Computed values

Ba₂SrAl₂AsP₃ in Cm
functional: SevenNet-0 (machine-learned potential)
formation energy per atom: -1.00 eV per atom

NaAlSe₂ in R3̄m
functional: DFT-PBEsol
formation energy per atom: -1.01 eV per atom

Pt₄Ni₆LiAu in I4/mmm
functional: DFT-PBEsol
formation energy per atom: -0.09 eV per atom

Ti₂Pt in I4/mmm
functional: LDA+SOC
remark: doubtful: it includes the strain energy of another functional's geometry
formation energy per atom: -0.70 eV per atom

ZrSe2Br2 in C2/m
functional: r²SCAN+rVV10
remark: doubtful: it includes the strain energy of another functional's geometry
formation energy per atom: -1.42 eV per atom

Ca₂PdAu in Fm3̄m
functional: DFT (r2SCAN)
formation energy per atom: -0.75 eV per atom

Hf₂SnSb₃ in P4̄m2
functional: hybrid DFT (HSE06)
formation energy per atom: -0.45 eV per atom

La₃CoAl₃Si₂ in P6̄2m
functional: PET-OMat-S (machine-learned potential)
formation energy per atom: -0.59 eV per atom

Ti₃Co₂Ga₃ in P6̄2m
functional: hybrid DFT (HSE06)
formation energy per atom: -0.40 eV per atom

CdGe2O5 in C2/c
functional: DFT (r2SCAN)
formation energy per atom: -1.70 eV per atom

Mg₃Cd₂ZnTe₆ in P4̄m2
functional: PET-OMat-S (machine-learned potential)
formation energy per atom: -0.67 eV per atom

Rb₂HgF₅ in P4/mmm
functional: hybrid DFT (HSE06)
formation energy per atom: -1.94 eV per atom

Pd₂NiIn₄ in R3̄m
functional: rMS-RPBEl
remark: doubtful: it includes the strain energy of another functional's geometry
formation energy per atom: -0.25 eV per atom

LiIrS2 in P63/mmc
functional: DFT (r2SCAN)
formation energy per atom: -0.78 eV per atom

Ca₃VO₄ in P2/c
functional: DFT (r2SCAN)
formation energy per atom: -2.94 eV per atom

Pt₅Au in Cmmm
functional: hybrid DFT (HSE06)
formation energy per atom: 0.03 eV per atom

Zr3HfTi2Ge2Si in Amm2
functional: DFT-PBEsol
formation energy per atom: -0.82 eV per atom

RbLiCdO₂ in P3m1
functional: DFT (r2SCAN)
formation energy per atom: -1.45 eV per atom

CuCNS in P6₃mc
functional: r²SCAN+D3(BJ)
formation energy per atom: 0.10 eV per atom

Mg₃ZnSTe₃ in R3m
functional: DFT-PBEsol
formation energy per atom: -0.81 eV per atom

La₂CdSi₂ in Immm
functional: hybrid DFT (HSE06)
remark: doubtful: it includes the strain energy of another functional's geometry
formation energy per atom: -0.63 eV per atom

Zr3VIn2C2 in P3m1
functional: DFT (r2SCAN)
formation energy per atom: -0.71 eV per atom

Cr₃SnGe₂ in P6/mmm
functional: optB86b-vdW
formation energy per atom: 0.08 eV per atom

LuCuGa in P6₃/mmc
functional: BEEF-vdW
formation energy per atom: -0.46 eV per atom

Pb₆SnTe₇ in R3̄m
functional: hybrid DFT (HSE06)
formation energy per atom: -0.44 eV per atom

Li₂BaI₄ in C2/m
functional: MS2
remark: doubtful: it includes the strain energy of another functional's geometry
formation energy per atom: -1.64 eV per atom

NaCaP in P-62m
functional: SCAN
remark: doubtful: it includes the strain energy of another functional's geometry
formation energy per atom: -0.96 eV per atom

RbKNaP in P6₃mc
functional: DFT-PBEsol
formation energy per atom: -0.26 eV per atom

ScHfN in P6̄m2
functional: RPA@r²SCAN
formation energy per atom: -1.26 eV per atom

TiNbWN₃ in P6̄
functional: RPA@r²SCAN
formation energy per atom: -1.12 eV per atom

WZrTi₂N₄ in Pmm2
functional: hybrid DFT (HSE06)
remark: doubtful: it includes the strain energy of another functional's geometry
formation energy per atom: -1.33 eV per atom

Ga₅AlP₄Sb₂ in Pmm2
functional: PET-OMat-S (machine-learned potential)
formation energy per atom: -0.30 eV per atom